Computed values

Within DD-r2SCAN, Ru on Cd's site in zinc-blende CdTe (F-43m) (net spin 3 μB at charge +1 and 4 μB at charge 0, in a metastable form at charge +1) (remark: a lower electronic state was found) is found to have a charge-state transition level (+/0) referenced to the VBM of 0.22 eV and a donor ionization energy (+/0) of 1.58 eV. Ta at the Al position in Al3InAs4 (P-43m) (ordered alloy) was studied in DD-RSH-CAM (remark: spin-orbit coupling matters here, and is left out; less sure for a partly filled d or f shell; a charge may not be stable), where its acceptor ionization energy (0/-) equals 2.18 eV and its charge-state transition level (0/-) under the CBM equals 0.07 eV. Within DFT-HSE06, C at the O position neighboring W at the Hf position in HZO (HfZrO4) (Pc) (chemically ordered alloy, most stable configuration at every charge state) (remark: its two charges lie on unlike sites or axes; not checked against measurements) is found to have a charge-state transition level (-/2-) referenced to the VBM of 4.85 eV, a rate of change with pressure of E_T − E_V for the (-1/-2) level of 20 meV/GPa and a pressure dependence of the (-1/-2) level depth below E_C, d(E_C − E_T)/dP of -10 meV/GPa. Within DD-r2SCAN, a vacancy of Se next to a vacancy of Zn in zinc-blende ZnSe (F-43m) (in its lowest form at each charge) (remark: not checked against measurements) is found to have a charge-state transition level (+/0) referenced to the VBM of 0.21 eV, a rate of change with pressure of E_T − E_V for the (+1/0) level of -30 meV/GPa and a pressure dependence of the (+1/0) level depth below E_C, d(E_C − E_T)/dP of 100 meV/GPa. Within DFT-r2SCAN, S at the O position neighboring Zr at the Si position in alpha-quartz silica (μ_tot(q = +2) = 0 μB, μ_tot(q = +1) = 1 μB, q = +1 in a metastable atomic configuration) (remark: it has rearranged away from the named sites; this method missed its lab check) is found to have a charge-state transition level (2+/+) referenced to the VBM of 0.54 eV and a charge-state transition level (2+/+) under the CBM of 6.06 eV. Within DFT-r2SCAN, Sc at the Al position neighboring interstitial H in wurtzite aluminum nitride (lowest-energy configuration for each charge state) (remark: not checked against measurements) is found to have a charge-state transition level (+/-) referenced to the VBM of 2.59 eV, a rate of change with pressure of E_T − E_V for the (+1/-1) level of 5 meV/GPa and a pressure dependence of the (+1/-1) level depth below E_C, d(E_C − E_T)/dP of 37 meV/GPa. Al on C's site next to interstitial H in C (Fd-3m) (net spin 0 μB at charge 0 and 1 μB at charge -1) was studied in DFT-HSE06 (remark: the pair isn't bound at some charges), where its acceptor ionization energy (0/-) equals 4.41 eV and its charge-state transition level (0/-) under the CBM equals 0.88 eV. Within DFT-HSE06, a Pt substitutional neighboring a S substitutional in diamond cubic silicon (lowest-energy configuration for each charge state) is found to have a charge-state transition level (2+/+) referenced to the VBM of 0.29 eV, a rate of change with pressure of E_T − E_V for the (+2/+1) level of -3 meV/GPa and a pressure dependence of the (+2/+1) level depth below E_C, d(E_C − E_T)/dP of -14 meV/GPa. Interstitial Zn in Al8SbAs7 (F-43m) (an ordered alloy) was studied in DD-RSH-CAM (remark: a lower state may be missing; this method missed its lab check), where its charge-state transition level (2+/+) referenced to the VBM equals 1.03 eV, its charge-state transition level (2+/+) under the CBM equals 0.75 eV, its charge-state transition level (+/0) referenced to the VBM equals 1.28 eV and its donor ionization energy (+/0) equals 0.51 eV. Within DD-PBE0 on r2SCAN geometries, an added Ta atom in a-SiCN:H (H content 39 at.%) (averaged over the lowest-energy site in each cell) (remark: not checked against measurements; the glass is a bond-switching model; an electronic state is unsure) is found to have a charge-state transition level (3+/2+) referenced to the VBM of 1.11 eV. Co on Pb's site in PbZrO3 (Pbam) (on the 4g site with 4 O neighbours at a mean 2.50 Å) was studied in r2SCAN with HSE06 band edges (remark: less sure for a partly filled d or f shell; a charge may not be stable; the host's gap is unsure; this method missed its lab check), where its charge-state transition level (-/2-) referenced to the VBM equals 3.34 eV, its charge-state transition level (-/2-) under the CBM equals 0.52 eV, its charge-state transition level (2-/3-) referenced to the VBM equals 3.41 eV and its charge-state transition level (2-/3-) under the CBM equals 0.44 eV. Within r2SCAN+rVV10 with HSE06 band edges + a hydrogenic model with r2SCAN's band mass, Li at the Sb position in BiSbTe3 (P2/m) (ordered alloy) (remark: an unsure finite-size correction; spin-orbit coupling matters here, and is left out; this method missed its lab check) is found to have an acceptor ionization energy (0/-) of 0.00 eV, a charge-state transition level (0/-) under the CBM of 0.60 eV, a charge-state transition level (-/2-) referenced to the VBM of 0.00 eV and a charge-state transition level (-/2-) under the CBM of 0.60 eV.